crystal; case; method; remark; result
SiF3_ad → SiF2_ad + F_ad on IrSi (011) (Si-terminated, axes b < a < c); -; harmonic transition-state theory on r²SCAN+rVV10//rev-vdW-DF2; the same calculation in rev-vdW-DF2 missed its lab check on barriers; "base-10 logarithm of the forward reaction rate constant in s⁻¹ at 200 °C 10.6; base-10 logarithm of the forward reaction rate constant in s⁻¹ at 300 °C 10.9; base-10 logarithm of the forward reaction rate constant in s⁻¹ at 400 °C 11.1; log10 of the reverse rate constant in s⁻¹ at 300 °C, per site at unit coverages 6.2"
Langmuir–Hinshelwood step cyclo[C(CHCH2)CHCHCHCH](a) + O(a) → cyclo[C(CHCH)CHCHCHCH](a) + OH(a) over Rh(211); -; harmonic transition-state theory on RPBE//rev-vdW-DF2; -; "base-10 logarithm of the per-site forward rate constant in s⁻¹ at 200 °C and unit coverages -1.6; base-10 logarithm of the per-site forward rate constant in s⁻¹ at 300 °C and unit coverages 0.9; base-10 logarithm of the per-site forward rate constant in s⁻¹ at 400 °C and unit coverages 2.6; log10 of the reverse rate constant in s⁻¹ at 300 °C, per site at unit coverages 4.4"
reaction Al(CH3CH(CH2)CH3)2(acac)* → Al(CH3CH(CH2)CH3)(acac)* + CH3CH(CH2)CH3* on Al-terminated RuAl(100); acac: acetylacetonate; harmonic transition-state theory on r²SCAN+rVV10//rev-vdW-DF2; the same calculation in rev-vdW-DF2 missed its lab check on barriers; "base-10 logarithm of the forward reaction rate constant in s⁻¹ at 200 °C 3.7; base-10 logarithm of the forward reaction rate constant in s⁻¹ at 300 °C 5.2; base-10 logarithm of the forward reaction rate constant in s⁻¹ at 400 °C 6.3; log10 of the reverse rate constant in s⁻¹ at 300 °C, per site at unit coverages 3.8; log10 of the reactive sticking coefficient at 300 °C 0.0"
reaction cyclo[CH(SiH2)CHCHCHCH]* → (Cp)* + SiH2* on Si-terminated ZrSi2(021) (axes c < a < b); -; harmonic transition-state theory on RPBE//rev-vdW-DF2; -; "base-10 logarithm of the forward reaction rate constant in s⁻¹ at 200 °C 7.0; base-10 logarithm of the forward reaction rate constant in s⁻¹ at 300 °C 8.1; base-10 logarithm of the forward reaction rate constant in s⁻¹ at 400 °C 8.9; log10 of the reverse rate constant in s⁻¹ at 300 °C, per site at unit coverages 4.9"
elementary step Al(CH3CH(CH2)CH3)(ads) → Al(ads) + CH3CH(CH2)CH3(ads) on the mixed Al/Co-terminated CoAl(110) surface; -; harmonic transition-state theory on optB88-vdW//rev-vdW-DF2; the same calculation in rev-vdW-DF2 missed its lab check on barriers; "base-10 logarithm of the forward reaction rate constant in s⁻¹ at 200 °C -2.5; base-10 logarithm of the forward reaction rate constant in s⁻¹ at 300 °C 0.0; base-10 logarithm of the forward reaction rate constant in s⁻¹ at 400 °C 1.8; log10 of the reverse rate constant in s⁻¹ at 300 °C, per site at unit coverages 5.9"
Ta(NH)Br3* → TaBr3* + NH* on the N-terminated ε-TaN(10-11) surface; -; harmonic transition-state theory on r²SCAN+rVV10//rev-vdW-DF2; "the same calculation in rev-vdW-DF2 missed its lab check on barriers; the saddle has no imaginary mode on a rigid slab; the barrier may be too low, as DFT didn't follow the whole path"; "base-10 logarithm of the forward reaction rate constant in s⁻¹ at 200 °C 6.4; base-10 logarithm of the forward reaction rate constant in s⁻¹ at 300 °C 7.5; base-10 logarithm of the forward reaction rate constant in s⁻¹ at 400 °C 8.2; log10 of the reverse rate constant in s⁻¹ at 300 °C, per site at unit coverages 5.2"
the reaction MoOBr2* → MoBr2* + O* on Si-terminated hexagonal MoSi2(10-11); -; harmonic transition-state theory on rev-vdW-DF2; this method missed its lab check on barriers; "base-10 logarithm of the forward reaction rate constant in s⁻¹ at 200 °C 0.5; base-10 logarithm of the forward reaction rate constant in s⁻¹ at 300 °C 2.7; base-10 logarithm of the forward reaction rate constant in s⁻¹ at 400 °C 4.2; log10 of the reverse rate constant in s⁻¹ at 300 °C, per site at unit coverages 5.4"
the reaction N2H4* → 2 NH2* on Ru(0001) precovered with 9.8 NH per nm²; 1.02 nm² cell; harmonic transition-state theory on rev-vdW-DF2; "this method missed its lab check on clean surfaces' barriers; the layer rearranges into a higher form than its reference, and a lower one may exist; the barrier may be too high, as the path starts above the reactants' lowest state"; "base-10 logarithm of the forward reaction rate constant in s⁻¹ at 200 °C 7.6; base-10 logarithm of the forward reaction rate constant in s⁻¹ at 300 °C 8.5; base-10 logarithm of the forward reaction rate constant in s⁻¹ at 400 °C 9.1; log10 of the reverse rate constant in s⁻¹ at 300 °C, per site at unit coverages -0.8"
dissociation of adsorbed Al(CH3)F into adsorbed Al(CH3) and F on Mo(111); -; harmonic transition-state theory on rev-vdW-DF2; this method missed its lab check on barriers; "base-10 logarithm of the forward reaction rate constant in s⁻¹ at 200 °C 7.0; base-10 logarithm of the forward reaction rate constant in s⁻¹ at 300 °C 8.0; base-10 logarithm of the forward reaction rate constant in s⁻¹ at 400 °C 8.8; log10 of the reverse rate constant in s⁻¹ at 300 °C, per site at unit coverages 10.6"
decomposition of chemisorbed or physisorbed SiH3Cl to surface-bound SiH3 and Cl on Co/Si-terminated CoSi(100); -; harmonic transition-state theory on RPBE//rev-vdW-DF2; it probably has a faster way to split; "base-10 logarithm of the forward reaction rate constant in s⁻¹ at 200 °C 8.8; base-10 logarithm of the forward reaction rate constant in s⁻¹ at 300 °C 9.6; base-10 logarithm of the forward reaction rate constant in s⁻¹ at 400 °C 10.1; log10 of the reverse rate constant in s⁻¹ at 300 °C, per site at unit coverages 9.0; log10 of the reactive sticking coefficient at 300 °C -1.0"
decomposition of chemisorbed or physisorbed SiH2F to surface-bound SiHF and H on Ni/Si-terminated NiSi(111); -; harmonic transition-state theory on rev-vdW-DF2; this method missed its lab check on barriers; "base-10 logarithm of the forward reaction rate constant in s⁻¹ at 200 °C 8.7; base-10 logarithm of the forward reaction rate constant in s⁻¹ at 300 °C 9.3; base-10 logarithm of the forward reaction rate constant in s⁻¹ at 400 °C 9.8; log10 of the reverse rate constant in s⁻¹ at 300 °C, per site at unit coverages 5.0"
elementary step Al(C2H5)3Br* + * → Al(C2H5)3* + Br* on Al3Ta(110) with Al termination; -; harmonic transition-state theory on RPBE//rev-vdW-DF2; the barrier may be too low, as DFT didn't follow the whole path; "base-10 logarithm of the forward reaction rate constant in s⁻¹ at 200 °C 8.8; base-10 logarithm of the forward reaction rate constant in s⁻¹ at 300 °C 9.5; base-10 logarithm of the forward reaction rate constant in s⁻¹ at 400 °C 10.1; log10 of the reverse rate constant in s⁻¹ at 300 °C, per site at unit coverages 10.5"
surface reaction CHNH_ads → CH_ads + NH_ads at the Al/Sc-terminated (111) surface of Al3Sc; -; harmonic transition-state theory on rev-vdW-DF2; this method missed its lab check on barriers; "base-10 logarithm of the forward reaction rate constant in s⁻¹ at 200 °C 5.9; base-10 logarithm of the forward reaction rate constant in s⁻¹ at 300 °C 7.2; base-10 logarithm of the forward reaction rate constant in s⁻¹ at 400 °C 8.1; log10 of the reverse rate constant in s⁻¹ at 300 °C, per site at unit coverages -0.5"
conversion of adsorbed CH3CH and adsorbed oxygen into adsorbed CH2CH and adsorbed OH on W(110); -; harmonic transition-state theory on RPBE//rev-vdW-DF2; -; "base-10 logarithm of the per-site forward rate constant in s⁻¹ at 200 °C and unit coverages -1.3; base-10 logarithm of the per-site forward rate constant in s⁻¹ at 300 °C and unit coverages 1.2; base-10 logarithm of the per-site forward rate constant in s⁻¹ at 400 °C and unit coverages 2.9; log10 of the reverse rate constant in s⁻¹ at 300 °C, per site at unit coverages 5.9"
AlHF(ads) → AlF(ads) + H(ads) on Al-terminated γ-TiAl(110); -; harmonic transition-state theory on r²SCAN+rVV10//rev-vdW-DF2; "the same calculation in rev-vdW-DF2 missed its lab check on barriers; no saddle was found on the path; the slab's lower magnetic state isn't used"; "base-10 logarithm of the forward reaction rate constant in s⁻¹ at 200 °C 11.6; base-10 logarithm of the forward reaction rate constant in s⁻¹ at 300 °C 12.0; base-10 logarithm of the forward reaction rate constant in s⁻¹ at 400 °C 12.3; log10 of the reverse rate constant in s⁻¹ at 300 °C, per site at unit coverages 7.9"
elementary step AlHBr* + * → AlBr* + H* on Al3Ti(110) with Al termination; -; harmonic transition-state theory on rev-vdW-DF2; this method missed its lab check on barriers; "base-10 logarithm of the forward reaction rate constant in s⁻¹ at 200 °C 10.0; base-10 logarithm of the forward reaction rate constant in s⁻¹ at 300 °C 10.6; base-10 logarithm of the forward reaction rate constant in s⁻¹ at 400 °C 11.0; log10 of the reverse rate constant in s⁻¹ at 300 °C, per site at unit coverages 10.8"
surface reaction COOH* → CO2* + H* on the Ni-terminated δ-Ni2Si(100) surface (axes b < a < c); -; harmonic transition-state theory on optB88-vdW//rev-vdW-DF2; the same calculation in rev-vdW-DF2 missed its lab check on barriers; "base-10 logarithm of the forward reaction rate constant in s⁻¹ at 200 °C 2.1; base-10 logarithm of the forward reaction rate constant in s⁻¹ at 300 °C 4.1; base-10 logarithm of the forward reaction rate constant in s⁻¹ at 400 °C 5.5; log10 of the reverse rate constant in s⁻¹ at 300 °C, per site at unit coverages 3.6"
surface reaction SiH2OC(CH3)(CHC(CH3)(O))_ads → acac_ads + SiH2_ads on Ir(111); acac: acetylacetonate; harmonic transition-state theory on optB88-vdW//rev-vdW-DF2; "the same calculation in rev-vdW-DF2 missed its lab check on barriers; a pose with a barely broken bond is lower; only an estimate, as no saddle converged; further bonds break past the saddle"; "base-10 logarithm of the forward reaction rate constant in s⁻¹ at 200 °C 11.4; base-10 logarithm of the forward reaction rate constant in s⁻¹ at 300 °C 11.7; base-10 logarithm of the forward reaction rate constant in s⁻¹ at 400 °C 11.9"
surface reaction Pt(CH3)2(ads) + H(ads) → Pt(CH3)(ads) + CH4(ads) on Si-terminated PtSi(011) (lattice parameters b < a < c); -; harmonic transition-state theory on rev-vdW-DF2; "this method missed its lab check on barriers; a pose with a barely broken bond is lower; a much lower path may exist"; "base-10 logarithm of the per-site forward rate constant in s⁻¹ at 200 °C and unit coverages -0.2; base-10 logarithm of the per-site forward rate constant in s⁻¹ at 300 °C and unit coverages 2.1; base-10 logarithm of the per-site forward rate constant in s⁻¹ at 400 °C and unit coverages 3.7"
elementary step TiF4* + SiI3* → TiF3* + SiFI3* on Si-terminated C54-TiSi2(111); -; harmonic transition-state theory on rev-vdW-DF2; "this method missed its lab check on barriers; DFT didn't follow the whole path; further bonds break past the saddle"; "base-10 logarithm of the per-site forward rate constant in s⁻¹ at 200 °C and unit coverages 2.4; base-10 logarithm of the per-site forward rate constant in s⁻¹ at 300 °C and unit coverages 4.0; base-10 logarithm of the per-site forward rate constant in s⁻¹ at 400 °C and unit coverages 5.1; log10 of the reverse rate constant in s⁻¹ at 300 °C, per site at unit coverages 9.7"
reaction Co(CH3CH(CH2)NC(CH3)NCH(CH3)CH3)(iPr-amd)* → Co(iPr-amd)* + CH3CH(CH2)NC(CH3)NCH(CH3)CH3* on Co(0001); iPr-amd: N,N'-diisopropylacetamidinate; harmonic transition-state theory on optB88-vdW//rev-vdW-DF2; "the same calculation in rev-vdW-DF2 missed its lab check on barriers; the barrier may be far too high, as the path may not begin at the reactant's lowest pose; no saddle was found on the path"; "base-10 logarithm of the forward reaction rate constant in s⁻¹ at 200 °C 1.6; base-10 logarithm of the forward reaction rate constant in s⁻¹ at 300 °C 3.8; base-10 logarithm of the forward reaction rate constant in s⁻¹ at 400 °C 5.4; log10 of the reverse rate constant in s⁻¹ at 300 °C, per site at unit coverages 2.2"
elementary step CHCHNH2* + * → CHCHNH* + H* on NiSi2(111) with Si termination; -; harmonic transition-state theory on r²SCAN+rVV10//rev-vdW-DF2; the same calculation in rev-vdW-DF2 missed its lab check on barriers; "base-10 logarithm of the forward reaction rate constant in s⁻¹ at 200 °C 4.8; base-10 logarithm of the forward reaction rate constant in s⁻¹ at 300 °C 5.9; base-10 logarithm of the forward reaction rate constant in s⁻¹ at 400 °C 6.8; log10 of the reverse rate constant in s⁻¹ at 300 °C, per site at unit coverages 1.3"
the reaction MoO2(NH2)Br2* + H* → MoO2(NH2)Br* + HBr* on Mo/N-terminated β-Mo2N(001); -; harmonic transition-state theory on r²SCAN+rVV10//rev-vdW-DF2; "the same calculation in rev-vdW-DF2 missed its lab check on barriers; a much lower path may exist; only an estimate, as no saddle converged"; "base-10 logarithm of the per-site forward rate constant in s⁻¹ at 200 °C and unit coverages -9.2; base-10 logarithm of the per-site forward rate constant in s⁻¹ at 300 °C and unit coverages -5.6; base-10 logarithm of the per-site forward rate constant in s⁻¹ at 400 °C and unit coverages -3.1; log10 of the reverse rate constant in s⁻¹ at 300 °C, per site at unit coverages 3.1"
the reaction Ni(tmeda)Cl2* + Al(N(CH3)2)2* → Ni(tmeda)Cl* + Al(N(CH3)2)2Cl* on Al/Ni-terminated NiAl(110); tmeda: tetramethylethylenediamine; harmonic transition-state theory on RPBE//rev-vdW-DF2; no saddle was found on the path; "base-10 logarithm of the per-site forward rate constant in s⁻¹ at 200 °C and unit coverages 9.4; base-10 logarithm of the per-site forward rate constant in s⁻¹ at 300 °C and unit coverages 10.2; base-10 logarithm of the per-site forward rate constant in s⁻¹ at 400 °C and unit coverages 10.8; log10 of the reverse rate constant in s⁻¹ at 300 °C, per site at unit coverages 0.2"